Q: What does rMS-RPBEl give for Pt at the Cu position (site 4 of 4) in Ag3Cu2 (space group P4mm) (1 out of 16)?
A: The density of states within about 0.4 eV of the Fermi energy is 0.292 states/eV per atom.

Q: What does HSE06 give for Cl2Cs2I2Sn (space group I4/mmm)?
A: The unit-cell edge length a is 5.641 angstrom, the lattice constant c is 19.31 angstrom, the crystallographic density Dx is 3.834 g/cm3, the nearest-neighbor distance averaged over all atoms is 3.200 angstrom and the smallest interatomic separation is 2.820 angstrom.
In the lab, it shows a = 5.59, b = 5.59, c = 18.898 Å (single crystal, 293 K, single-crystal X-ray diffraction).